First-principles data

## bcc Mo Σ5 (210)[001] symmetrical tilt grain boundary with H impurity, most energetically favourable site, 1 impurity atom per 0.89 nm²
r2SCAN meta-GGA results
closest H-Mo separation at the solute atom: 2.00 angstrom
Bader partial charge of the H impurity atom: -0.51 e
atomic volume of the H solute (Voronoi): 10.0 Å^3

## interstitial H at the (211) twin boundary in C11b MoSi₂, most energetically favourable site, 1 impurity atom per 0.85 nm²
r2SCAN meta-GGA results
closest H-Mo separation at the solute atom: 1.94 angstrom
closest H-Si separation at the solute atom: 2.35 angstrom
Bader partial charge of the H impurity atom: -0.31 e
atomic volume of the H solute (Voronoi): 9.6 Å^3